Calculated properties

Formula; Symmetry; System; Method; Theoretical smallest direct gap [eV]; E(ε) − E(0) [meV per atom]; ⟨σ∥⟩ (tension positive) [GPa]; measured
Bi2Te3; P-3m1; +2% biaxial strain in the (0001) plane, other dimensions held; HSE06+D3; 1.064; 6.640; 1.422; unstrained Bi2Te3 (R-3m): smallest direct gap 0.18 eV